Calculated properties

Compound & Symmetry & Theory & AFQMC cohesive energy [eV atom⁻¹] & Relative correlation contribution to the cohesive energy [%] & measured \\
\hline
hexagonal CaScCCl & P6₃mc, No. 186 & AFQMC on cohesion (with the RPA's size correction) & 4.83 & 34 & - \\
monoclinic GaNbO₄ & C2/m, No. 12 & AFQMC on cohesion (with the RPA's size correction) & 6.01 & 40 & - \\
tetragonal BaMgSbBr & P4/nmm, No. 129 & AFQMC on cohesion (with the RPA's size correction) & 3.39 & 35 & - \\
orthorhombic B₅O₃N₃ & Ama2, No. 40 & AFQMC on cohesion (with the RPA's size correction) & 6.68 & 26 & - \\
trigonal MgAlAsTe & P3m1, No. 156 & AFQMC on cohesion (with the RPA's size correction) & 3.30 & 44 & - \\
rhombohedral BaPbZr₂O₆ & R3, No. 146 & AFQMC on cohesion (with the RPA's size correction) & 6.59 & 36 & - \\
cristobalite-type PON & I2₁2₁2₁, No. 24 & AFQMC on cohesion (with the RPA's size correction) & 4.94 & 46 & - \\
monoclinic Ge₂MoO₇ & C2, No. 5 & AFQMC on cohesion (with the RPA's size correction) & 5.10 & 51 & - \\
monoclinic MgB₂O₄ & C2/c, No. 15 & AFQMC on cohesion (with the RPA's size correction) & 6.31 & 28 & - \\
tetragonal Li₃CuTe₂ & P4̄m2, No. 115 & AFQMC on cohesion (with the RPA's size correction) & 3.14 & 38 & - \\
orthorhombic Si₃PCl & Pmn2₁, No. 31 & AFQMC on cohesion (with the RPA's size correction) & 4.23 & 40 & - \\
rhombohedral MgInGaO₄ & R3m, No. 160 & AFQMC on cohesion (with the RPA's size correction) & 4.87 & 37 & - \\
cubic NbSi₄N₇ & F4̄3m, No. 216 & AFQMC on cohesion (with the RPA's size correction) & 6.00 & 42 & - \\
tetragonal CsTlO₂ & I4̄2d, No. 122 & AFQMC on cohesion (with the RPA's size correction) & 3.25 & 61 & - \\
monoclinic AgSbO₃ & C2/m, No. 12 & AFQMC on cohesion (with the RPA's size correction) & 3.90 & 56 & - \\
triclinic Au₂GeSiP₂ & P1, No. 1 & AFQMC on cohesion (with the RPA's size correction) & 3.95 & 58 & - \\
orthorhombic ordered Mg₀.₅Zn₀.₅O & Pmc2₁, No. 26 & AFQMC on cohesion (with the RPA's size correction) & 4.44 & 34 & - \\
AgAlO2 & I-42d & AFQMC on cohesion (with the RPA's size correction) & 5.12 & 34 & - \\
tetragonal CuAl₂PN₄ & I4̄2m, No. 121 & AFQMC on cohesion (with the RPA's size correction) & 5.22 & 43 & - \\
BaMgAsF & P63mc & AFQMC on cohesion (with the RPA's size correction) & 4.04 & 31 & - \\
monoclinic LiMgMoN₃ & Cc, No. 9 & AFQMC on cohesion (with the RPA's size correction) & 4.76 & 59 & - \\
Cs8TeSe3 & I4/mmm & AFQMC on cohesion (with the RPA's size correction) & 2.59 & 38 & - \\
triclinic Au₃AlO₄ & P1̄, No. 2 & AFQMC on cohesion (with the RPA's size correction) & 4.11 & 57 & - \\
elpasolite Rb₂NaAlF₆ & Fm3̄m, No. 225 & AFQMC on cohesion (with the RPA's size correction) & 4.63 & 26 & - \\
CaIrO3-type Al2O3 & Cmcm & AFQMC on cohesion (with the RPA's size correction) & 6.15 & 32 & Al2O3 (phase not stated): cohesive energy = 6.386 eV per atom (heats of formation) \\
Li2BaI4 & I422 & AFQMC on cohesion (with the RPA's size correction) & 3.24 & 28 & - \\
tetragonal ordered Mg₀.₂₅Zn₀.₇₅O & I4̄2m, No. 121 & AFQMC on cohesion (with the RPA's size correction) & 4.09 & 37 & - \\
monoclinic Ca₂SbN₃ & C2/m, No. 12 & AFQMC on cohesion (with the RPA's size correction) & 4.10 & 59 & - \\
orthorhombic PNF₂ & Cmc2₁, No. 36 & AFQMC on cohesion (with the RPA's size correction) & 4.38 & 41 & - \\
tetragonal Li₂Be₄SiP₂ & I4/mmm, No. 139 & AFQMC on cohesion (with the RPA's size correction) & 3.60 & 37 & - \\
rhombohedral Mg₂ZnO₃ & R3m, No. 160 & AFQMC on cohesion (with the RPA's size correction) & 4.62 & 32 & - \\
ScInO3 & R-3 & AFQMC on cohesion (with the RPA's size correction) & 5.80 & 36 & - \\